First-principles data

At the DFT-HSE06 level, Fe replacing Si (Fe<sub>Si</sub>) in α-quartz silicon dioxide (P3<sub>2</sub>21) (in its lowest form at each charge) (remark: the supercell may bias an open shell's anisotropy; not checked against measurements) shows an algebraically smallest eigenvalue of P<sub>ij</sub>, the elastic dipole tensor, in the 0 charge state (positive if the crystal expands) of -1.1 eV, a median of the three elastic dipole tensor eigenvalues for the defect with charge 0 (positive when the crystal tends to expand) of 1.1 eV and a highest principal component of the elastic dipole tensor, P<sub>max</sub> (charge state 0, positive for expansion of the host) of 4.1 eV.
According to DFT-HSE06, interstitial H next to interstitial H in wurtzite AlN (P63mc) (in its lowest form at each charge) (remark: not checked against measurements) has an algebraically smallest eigenvalue of P<sub>ij</sub>, the elastic dipole tensor, in the 0 charge state (positive if the crystal expands) of 5.9 eV, a median of the three elastic dipole tensor eigenvalues for the defect with charge 0 (positive when the crystal tends to expand) of 5.9 eV and a highest principal component of the elastic dipole tensor, P<sub>max</sub> (charge state 0, positive for expansion of the host) of 6.3 eV.
According to HSEsol, Ga replacing Ge (Ga<sub>Ge</sub>) in rutile germania (P4<sub>2</sub>/mnm) (in its lowest form at each charge) (remark: not checked against measurements) has a lowest principal value of the elastic dipole tensor for q = -1, E<sub>F</sub> = E<sub>VBM</sub> (positive = expansive) of 2.2 eV, a second-largest principal value of the elastic dipole tensor P<sub>ij</sub> at q = -1 with the Fermi level at the valence band edge (positive sign for expansion) of 5.9 eV and a largest principal value of the elastic dipole tensor in charge state -1 with the Fermi level at the VBM (positive for lattice expansion) of 7.4 eV.
At the DD-r2SCAN level, an O interstitial paired with an O interstitial (O<sub>i</sub>–O<sub>i</sub>) in bixbyite indium(III) oxide (Ia-3) (in its lowest form at each charge) (remark: the supercell may bias an open shell's anisotropy; not checked against measurements) shows a lowest principal value of the elastic dipole tensor for q = +1, E<sub>F</sub> = E<sub>VBM</sub> (positive = expansive) of 13.9 eV, a second-largest principal value of the elastic dipole tensor P<sub>ij</sub> at q = +1 with the Fermi level at the valence band edge (positive sign for expansion) of 20.1 eV and a largest principal value of the elastic dipole tensor in charge state +1 with the Fermi level at the VBM (positive for lattice expansion) of 26.0 eV.